Simulation summary

With PET-OMat-S+D3(BJ) (machine-learned potential), we obtain for P2Se (P2_1/m) a lowest q = 0 optical phonon frequency ν_opt (minus sign if imaginary) of 77.85 cm^-1. With DFT-HSE06, we obtain for ScIn3AlN5 (R3m) (+1% strain applied along the [1-100] axis) a lowest q = 0 optical phonon frequency ν_opt (minus sign if imaginary) of 57.30 cm^-1. Calculations on ZnTeO4 (P2/c) (+3.6% biaxial (010) strain at constant perpendicular cell length) with DFT-HSE06 yield a lowest q = 0 optical phonon frequency ν_opt (minus sign if imaginary) of 78.60 cm^-1. Calculations on Sc3CuGaAl2Ge2 (Amm2) with PET-OMat-S (machine-learned potential) yield a lowest q = 0 optical phonon frequency ν_opt (minus sign if imaginary) of 106.3 cm^-1. Calculations on Ga3AlPAs3 (R3m) (+2.4% biaxial strain in the (11-20) plane) with DFT-r2SCAN yield a lowest q = 0 optical phonon frequency ν_opt (minus sign if imaginary) of 54.20 cm^-1. Calculations on Sc4RuIr3 (I4/mmm) with PET-OMat-S (machine-learned potential) yield a lowest q = 0 optical phonon frequency ν_opt (minus sign if imaginary) of 116.5 cm^-1. With DFT-PBEsol, we obtain for Hf2GeSb3 (P-4m2) a lowest q = 0 optical phonon frequency ν_opt (minus sign if imaginary) of 63.81 cm^-1, a phonon-induced electrical resistivity parallel to the basal plane at 300 K of 24.42 uOhm cm, a phonon-induced electrical resistivity in the c direction at 300 K of 92.65 uOhm cm, an electron-phonon coupling constant λ of 0.377 and an electronic mean free path at T = 300 K of 8.022 nm. With optPBE-vdW, we obtain for In5PSb4 (I-4) a lowest q = 0 optical phonon frequency ν_opt (minus sign if imaginary) of 44.89 cm^-1. Calculations on CdZnIn4O8 (R3m) with DFT-PBEsol yield a lowest q = 0 optical phonon frequency ν_opt (minus sign if imaginary) of 77.47 cm^-1. With DFT-PBEsol, we obtain for AlGaN2 (P-4m2) a lowest q = 0 optical phonon frequency ν_opt (minus sign if imaginary) of 161.0 cm^-1, a Tr(κ_L)/3 at 300 K of 105.3 W m⁻¹ K⁻¹, a lattice thermal conductivity κ_⊥ (normal to c) at 300 K of 122.9 W m⁻¹ K⁻¹, a lattice thermal conductivity κ_L along c at 300 K of 70.13 W m⁻¹ K⁻¹ and an isotopically pure lattice thermal conductivity κ_pure at 300 K, averaged over x, y and z of 113.0 W m⁻¹ K⁻¹. Calculations on InAl4Sb3As2 (I-4m2) with DFT-HSE06 yield a lowest q = 0 optical phonon frequency ν_opt (minus sign if imaginary) of 52.05 cm^-1. With PET-OMAD-S+D3(BJ) (machine-learned potential), we obtain for ZnS (P3m1) (-1.5% biaxial strain in the (10-10) plane, other dimensions held) a lowest q = 0 optical phonon frequency ν_opt (minus sign if imaginary) of 31.44 cm^-1. Calculations on Mg2Ga2S2Se3 (P-3m1) with PET-OMat-S+D3(BJ) (machine-learned potential) yield a lowest q = 0 optical phonon frequency ν_opt (minus sign if imaginary) of 33.22 cm^-1. Calculations on Zr4RhGe (I422) with DFT-PBEsol yield a lowest q = 0 optical phonon frequency ν_opt (minus sign if imaginary) of 70.80 cm^-1, a phonon-induced electrical resistivity parallel to the basal plane at 300 K of 214.9 uOhm cm, a phonon-induced electrical resistivity in the c direction at 300 K of 46.05 uOhm cm, an electron-phonon coupling constant λ of 0.636 and an electronic mean free path at T = 300 K of 2.335 nm. Calculations on tetracobalt nitride (Pm-3m) (+2.4% isotropic strain within the (001) plane) with DFT-r2SCAN yield a lowest q = 0 optical phonon frequency ν_opt (minus sign if imaginary) of 105.7 cm^-1. With DFT-r2SCAN, we obtain for VFeF6 (R-3) (-1% isotropic strain within the (0001) plane) a lowest q = 0 optical phonon frequency ν_opt (minus sign if imaginary) of 126.5 cm^-1.